At the r2SCAN with hybrid band edges level, amorphous Mg2Ta2O7 on monolayer WS2 (remark: a learned potential made the glass; this method failed its lab check) shows a conduction-band offset ΔEc (Mg2Ta2O7 relative to WS2) of 1.782 eV and a valence-band offset ΔEv (hole barrier) of 2.42 eV.

At the r2SCAN+rVV10 level, the LaTaO4 (100)/SrTiO3 (110) interface shows a W_sep of 1.25 J m⁻², a d_min (film–substrate) of 2.38 Å and an interface dipole Δ of -0.31 eV.

According to r2SCAN+rVV10 with HSE06 band edges, an InTaO4 (11-1)/Ba3Nb2O8 (01-12) junction has an Ev(InTaO4) - Ev(Ba3Nb2O8) of -0.28 eV and an Ec(InTaO4) - Ec(Ba3Nb2O8) of -1.11 eV.

At the dielectric-dependent PBE0 level, GaN covered by a-Tm0.7Sc0.3O0.91N0.39 (remark: a learned potential made the glass; 4f levels left out) shows a calculated insulator band gap of 3.812 eV.